formula; system; functional; remark; result
the aqueous cleavage of the Si-N bond of SiF3-NHSiH3 (a cluster model of silicon nitride) by OH⁻; 4 further explicit waters, etchant at 1 mol/L, associative path; DLPNO-CCSD(T)/CBS//B3LYP-D4 plus ωB97M-V/SMD solvation; "this method missed its lab check; in ωB97M-V/SMD it lies below a neighboring minimum, so is no barrier from that side"; "Gibbs energy of the third transition state relative to the separated reactants (H transfer, 25 °C) -15.9 kJ/mol; Gibbs energy of the fourth transition state relative to the separated reactants (Si-N breaks, 25 °C) -36.7 kJ/mol"
gaseous WO2(OMe); name: methoxodioxotungsten; G0W0@ωB97X-D3(BJ)//ωB97X-D3(BJ); not checked against measurements; "binding energy of occupied level 1 (counted from the highest, with levels of like energy grouped) 9.3 eV; binding energy of occupied level 2 (counted from the highest, with levels of like energy grouped) 11.2 eV; binding energy of occupied level 3 (counted from the highest, with levels of like energy grouped) 11.7 eV; binding energy of occupied level 4 (counted from the highest, with levels of like energy grouped) 11.9 eV; binding energy of occupied level 5 (counted from the highest, with levels of like energy grouped) 12.4 eV; binding energy of occupied level 6 (counted from the highest, with levels of like energy grouped) 13.1 eV"
monoclinic ZrO2; Nb_{Zr}-C_{O}, charge -2, spin 1/2, on the O site with 4 Zr at a mean 2.21 Å, about C1 symmetry, nucleus: Zr with 7 O at 2.06 to 2.27 Å, 3.46 Å from the atom with the most spin; HSE06; "hardly checked against measurements for such a metal; the isotropic part lacks core polarization"; axial ⁹¹Zr hyperfine coupling b (A∥ = a + 2b) 0.25 MHz
amorphous In-Ga-Zn oxide (In:Ga:Zn = 1:2:1); "O atom (bonded to 1 In, 1 Ga and 2 Zn; 3.00 Å from the defect) at an O vacancy holding two H (charge +2; as one H on metal and a hydroxyl; the missing O was bonded to 1 In, 1 Ga and 1 Zn; nearest metals Zn at 1.9 Å, Ga at 2.1 Å, In at 2.9 Å, Ga at 3.3 Å and Ga at 3.3 Å)"; r²SCAN; "such values missed their lab check; a learned potential made the glass"; "quadrupole coupling C_Q of ¹⁷O 2.87 MHz; field-gradient asymmetry η 0.79"
a-InGaZnO (In:Ga:Zn = 3:2:1); "nearest metal to an H on metal at an O vacancy holding one H (charge -1; with two electrons trapped on metals)"; r²SCAN; "such values missed their lab check, which had only other elements; a learned potential made the glass; most sites may ionize in a larger cell; some sites include a lasting rearrangement of the glass; most sites are probably less stable than at charge +1"; "size of the quadrupole coupling C_Q of ¹¹⁵In (mean over 12 sites where that is In) 269 MHz; size of the quadrupole coupling C_Q of ¹¹⁵In (lowest of 12 sites where that is In) 56 MHz; size of the quadrupole coupling C_Q of ¹¹⁵In (highest of 12 sites where that is In) 525 MHz; scatter (1σ) of the size of the quadrupole coupling C_Q of ¹¹⁵In (over 12 sites where that is In) 153 MHz; size of the quadrupole coupling C_Q of ¹¹⁵In (mean over the 9 sites where it's bonded to 4 O and 1 H) 307 MHz; size of the quadrupole coupling C_Q of ¹¹⁵In (mean over the 3 sites where it's bonded to 5 O and 1 H) 153 MHz"
solid Cr(C11H14)(CO)3 (C11H14 has SMILES CC1Cc2ccccc2C1C); crystal of discrete molecules, P212121, 4 f.u. per primitive cell; r2SCAN+rVV10//rev-vdW-DF2; "the same calculation in rev-vdW-DF2 missed its lab check on differences between like compounds; melting and decomposition are ignored"; "log10 of the vapor pressure in Pa (25 °C) -3.1; log10 of the vapor pressure in Pa (50 °C) -1.6; log10 of the vapor pressure in Pa (100 °C) 0.9; log10 of the vapor pressure in Pa (150 °C) 2.7; sublimation temperature at a vapor pressure of 1 Torr 406 K"
an O vacancy near the interface of HfO2/SiO2 on Si(001) (model 2); 1.0 Å into the amorphous SiO2 from interface 3, the second interface of SiO2 with HfO2, at a site bonded to 2 Si; HSE06; "one site in one model; shallow levels aren't counted"; stable charge across the gap of Si 0.00 e
(CH3)3CNH2* → CH3C(CH2)(CH3)NH2* + H* on ethylbenzene-precovered Ru(0001) (1.3 molecules/nm²); 1.59 nm² cell, PhEt: ethylbenzene; harmonic transition-state theory on optB88-vdW//rev-vdW-DF2; "the same calculation in rev-vdW-DF2 missed its lab check on clean surfaces' barriers; may be too fast, as any rise to the separated fragments isn't counted"; "log10 of the forward rate constant in s⁻¹ (200 °C) 5.3; log10 of the forward rate constant in s⁻¹ (300 °C) 6.5; log10 of the forward rate constant in s⁻¹ (400 °C) 7.3"